Computed values

Compound; Symmetry; Case; Theory; Remark; Result
ordered Hf0.5Zr0.5O2; Pc; complex formed by a W-for-Hf substitution and a native O interstitial, polar orthorhombic phase, Hf and Zr in alternate (001) planes, charge 0, on the O site with 2 Hf at 2.04 to 2.13 Å and 1 Zr at 2.17 Å, atom: W with 7 O at 1.84 to 2.22 Å, part of the defect; PBEsol ΔSCF on r²SCAN geometries; such values missed their lab check, which had only other elements; core-level W 4f binding-energy shift (relative to W on Hf's site at charge +2) -0.79 eV
2H-tungsten(IV) selenide; -; complex formed by an O-for-Se substitution and the H interstitial, 2H polytype, at the measured lattice, charge -1, atom: W with 1 O at 2.21 Å and 5 Se at 2.52 to 2.57 Å, 2.2 Å from the defect; HSE06 ΔSCF on r²SCAN geometries; such values missed their lab check, which had only other elements; core-level W 4f binding-energy shift (relative to the perfect crystal) -0.40 eV
2H-WS2; P63/mmc; interstitial H next to interstitial H, 2H polytype, at the measured lattice, charge 0, atom: W with 6 S at 2.38 to 2.41 Å, 4.7 Å from the defect; PBEsol ΔSCF on r²SCAN geometries; such values missed their lab check, which had only other elements; core-level W 4f binding-energy shift (relative to the perfect crystal) -0.03 eV
a-HfO2/ML-WSe2; -; "W atom (bonded to 5 Se at 2.47 to 2.55 Å; 2.6 Å from the defect's centre; 3.0 Å into the monolayer WSe2 from the interface) at a Se vacancy (charge -2; 1.6 Å into the monolayer WSe2 from the interface) in a stack"; PBEsol ΔSCF on HSE06+D3(BJ) geometries; "atoms' shifts narrowly missed their lab check; one small model of the interface"; "core-level W 4f binding-energy shift (relative to the same atom without the defect) -1.23 eV; initial-state part of the W 4f shift (relative to the same atom without the defect) -1.18 eV; final-state (screening) part of the W 4f shift (relative to the same atom without the defect) -0.05 eV"
monoclinic HfO2(010) film with W(110) top and bottom electrodes and 5.6 × 10¹⁴ cm⁻² of extra oxygen; -; "W atom (bonded to 1 O at 2.41 Å, 8 W at 2.57 to 3.22 Å and 1 Al at 2.69 Å; bonded to the added Al; in the electrode's outer plane) at Al on W's site (in the electrode's outer plane) in a stack"; r²SCAN ΔSCF; "atoms' shifts narrowly missed their lab check; one small model of the interface"; core-level W 4f binding-energy shift (relative to the same atom without the defect) -0.27 eV
metal–insulator–metal stack of o-Hf0.5Zr0.5O2 and two W(001) contacts, enriched in oxygen by 6.0 atoms per nm²; -; "W atom (bonded to 1 H at 1.97 Å, 2 O at 2.00 to 2.60 Å and 6 W at 2.68 to 3.29 Å; bonded to the added H; in the electrode's outer plane that the polarization points towards) at H on O's site (1.1 Å outside the electrode's outer plane that the polarization points towards) in a stack"; r²SCAN ΔSCF; "atoms' shifts narrowly missed their lab check; one small model of the interface; the stack has a lower, rebuilt form; includes a wider rearrangement of the stack"; core-level W 4f binding-energy shift (relative to the same atom without the defect) 0.02 eV
alpha-gallium(III) nitride; -; W interstitial, charge +4, atom: W with 5 N at 1.78 to 2.24 Å and 5 Ga at 2.42 to 2.65 Å, part of the defect; PBEsol ΔSCF on r²SCAN geometries; "such values missed their lab check, which had only other elements; the reference defect: metastable, as the same atoms form a lower defect"; core-level W 4f binding-energy shift (relative to interstitial W at charge 0) 4.12 eV
indium gallium zinc oxide (InGaZnO4); P2/m; complex formed by a W-for-In substitution and the F interstitial, Ga and Zn ordered in rows, charge +2, on the In site with 6 O at 2.17 to 2.23 Å, atom: W with 6 O at 1.75 to 2.09 Å, part of the defect; HSE06 ΔSCF on r²SCAN geometries; such values missed their lab check, which had only other elements; core-level W 4f binding-energy shift (relative to W on Ga's site at charge +3) -0.78 eV
a-HfO2/ML-WS2; -; "W atom (bonded to 6 S at 2.39 to 2.40 Å; 3.1 Å into the monolayer WS2 from the interface) in a stack"; HSE06 ΔSCF on HSE06+D3(BJ) geometries; "atoms' shifts narrowly missed their lab check; one small model of the interface"; core-level W 4f binding-energy shift (relative to the mean line inside the monolayer WS2) 0.00 eV
baddeleyite-type hafnium dioxide; -; complex formed by a W-for-Hf substitution and a vacancy on the Hf sublattice, charge -2, atom: W with 7 O at 1.77 to 2.29 Å, part of the defect; PBEsol ΔSCF on r²SCAN geometries; such values missed their lab check, which had only other elements; core-level W 4f binding-energy shift (relative to W on Hf's site at charge +2) -1.08 eV
amorphous Al2O3 between W(110) electrodes with 6.2 more O per nm²; -; "W atom (bonded to 2 O at 2.03 to 2.17 Å and 8 W at 2.62 to 3.20 Å; 4.6 Å from the defect's centre; in the electrode's outer plane) at Cl on O's site (1.8 Å into the amorphous Al2O3 from the electrode's outer plane) in a stack"; LAK ΔSCF on r²SCAN geometries; "atoms' shifts narrowly missed their lab check; one small model of the interface; the stack has a lower, rebuilt form; includes a wider rearrangement of the stack; atoms move off their sites"; core-level W 4f binding-energy shift (relative to the same atom without the defect) -0.58 eV
bixbyite In2O3; Ia-3; W on In's site next to a vacancy of In, charge 0, on the In site with 6 O at 2.18 Å and the In site with 6 O at 2.13 to 2.23 Å, atom: W with 6 O at 1.81 to 2.15 Å, part of the defect; r²SCAN ΔSCF; "such values missed their lab check, which had only other elements; less sure, as charge may have moved towards the hole"; "core-level W 4f binding-energy shift (relative to W on In's site at charge +3) -1.09 eV; final-state (screening) part of the W 4f shift (relative to W on In's site at charge +3) 0.08 eV"
4H-carborundum; P6_3mc; W-for-Si substitution, 4H polytype, charge +2, on the Si site with 4 C at 1.88 to 1.89 Å, atom: W with 4 C at 1.96 Å, part of the defect; HSE06 ΔSCF on r²SCAN geometries; such values missed their lab check, which had only other elements; core-level W 4f binding-energy shift (relative to interstitial W at charge 0) 4.74 eV